Computed values

## Sc$_{2}$AsSe (P4/mmm)
r2SCAN, from the Fermi surface results
mean free-carrier plasma frequency ω$_{pl}$: 4.63 eV

## KCu2VTe4 (Ama2), temperature: 600, bands: hse06, carriers: holes, doping: 19
phonons at Γ and the response to a field (r2SCAN+rVV10) results
low-frequency dielectric constant used as input to AMSET: 15.4
effective polar-mode energy E$_{po}$: 9 meV

## BaGe$_{2}$P$_{2}$ (P4$_{2}$mc)
HSE06 results
calculated minimum direct energy gap: 1.30 eV

## TiTa$_{2}$W (F$\bar{4}$3m)
r²SCAN results
magnetization M: 0.00 μB/atom

## Sc$_{15}$Os$_{5}$C$_{19}$ (Cm), wavelength: 633, thickness: 10
r2SCAN+rVV10 results
CIELAB b*: 1
chroma C*: 2
solar absorptance α$_{s}$ (flat surface): 53 %
visible light transmittance of a film 10 nm thick: 29 %
width of the energy window where the principal components of Re ε differ in sign: 0.00 eV
reflectance contrast between polarisations at 633 nm: 14 points

## CdGaAlSiAs$_{4}$ (I$\bar{4}$)
r2SCANh results
calculated minimum direct energy gap: 1.89 eV
calculated band gap in the presence of spin-orbit coupling: 1.81 eV
ρ: 4.80 g/cm^3
formation energy ΔE$_{cp}$ relative to the most competing phases: 10 meV atom⁻¹

## InSiSe$_{3}$ (C2/m)
r2SCAN+rVV10 results
ρ: 3.84 g/cm^3
formation energy ΔE$_{cp}$ relative to the most competing phases: 148 meV atom⁻¹
cohesion energy: 3.58 eV per atom

## AgMnSe$_{2}$ (Cm)
G₀W₀@PBEsol results
PBEsol+G0W0 quasiparticle lifetime of electrons 2 eV above the Fermi level: 2.2 fs
electron λ$_{inel}$ (2 eV, G₀W₀ on PBEsol): 0.7 nm
electron λ$_{inel}$ (5 eV, G₀W₀ on PBEsol): 1.4 nm
PBEsol+G0W0 quasiparticle lifetime of holes 2 eV below the Fermi level: 4.5 fs
hole IMFP at 2 eV from PBEsol-based G0W0: 1.2 nm
majority-to-minority electron IMFP ratio λ↑/λ↓ at 2 eV from G₀W₀ with a PBEsol starting point: 18.0

## Mg$_{3}$As$_{2}$I$_{12}$ (P2/m)
HSE06 results
atomic volume: 40.0 Å³/atom

## La$_{3}$NiRh$_{2}$P$_{3}$ (P6$_{3}$/mmc)
r²SCAN results
formation energy from the elements: -1.35 eV per atom

## perovskite MnVO$_{3}$ (Pnma)
r2SCAN+U results
calculated Kane energy E$_{P}$ of the lowest direct interband transition: 0.08 eV
calculated energy of the absorption threshold above the fundamental gap: 0.10 eV
optical birefringence at 589 nm: 0.762
index of refraction n for 589 nm light: 3.17

## Zr$_{2}$Se$_{3}$ (C2/m)
r2SCAN+rVV10, from the Fermi surface results
mean free-carrier plasma frequency ω$_{pl}$: 3.74 eV

## Ga19Sb15P4 (R3)
r²SCAN results
magnetization M: 0.00 μB/atom

## V$_{6}$NiBe (Pm$\bar{3}$)
r²SCAN results
remark: the magnetic order is undecided
largest atomic magnetic moment: 0.18 Bohr magnetons
μ$_{0M}$: 0.18 T
modulus of the electron spin polarization P(E$_{F}$): 41 %
min(E$_{non}$-FM) − E$_{FM}$: 2 meV per magnetic atom

## YIn$_{11}$N$_{12}$ (Pmc2$_{1}$)
Boltzmann equation in r2SCAN+rVV10 results
κ$_{L}$,max/κ$_{L}$,min at 300 K (r2SCAN, BTE): 1.66
κ$_{lat}$ along the lowest-conductivity axis (T = 300 K, BTE, r²SCAN): 37.19 W/mK
average frequency-normalised phonon linewidth at 300 K (Boltzmann transport, r2SCAN): 0.28 %
lattice thermal conductivity (κ$_{xx}$ + κ$_{yy}$ + κ$_{zz}$)/3 at 300 K (r2SCAN, BTE): 50.44 W/mK
direction-averaged lattice thermal conductivity κ$_{L}$ for 20 nm grains at 300 K from dispersion-corrected r2SCAN: 8.82 W/mK

## MgIn$_{6}$As$_{4}$Se$_{4}$ (P$\bar{4}$2m)
r2SCAN+rVV10 results
ρ: 5.22 g/cm^3
cohesion energy: 3.32 eV per atom

## Ba$_{4}$Pt (Cmmm)
r2SCAN+rVV10 results
a-axis plasma energy ħω_p: 1.81 eV
unscreened plasma frequency along b: 2.14 eV
intraband plasma frequency for c-axis polarisation: 2.21 eV
highest Drude plasma frequency along any direction: 2.21 eV

## Mg$_{10}$N (R$\bar{3}$m)
r²SCAN results
300 K resistivity of 8-nm-wide square nanowires calculated with the r²SCAN functional: 17.3 uOhm cm

## Y2TeO6 (P321), (11-21) surface
r²SCAN results
surface energy: 1.22 J m⁻²

## In$_{5}$SnO$_{6}$(OH)$_{6}$ (P1)
r2SCAN, for the best-conducting or the mean polarisation results
photon energy at which the imaginary part of the interband dielectric function reaches 1 (highest-conductivity polarization or polarization average): 4.89 eV
lowest plasmon energy for the electric field along the most conductive direction or averaged over directions: 1.60 eV

## SrCa3Al3Si5 (Pmm2)
r²SCAN results
atomic volume: 22.1 Å³/atom

## MoIrPt (Imm2)
r²SCAN results
formation energy from the elements: -0.31 eV per atom

## La$_{2}$YMg$_{2}$ (I4/mmm)
r²SCAN results
atomic volume: 31.4 Å³/atom

## NaFePdO$_{4}$ (P2/m)
r2SCAN+U results
calculated minimum direct energy gap: 1.61 eV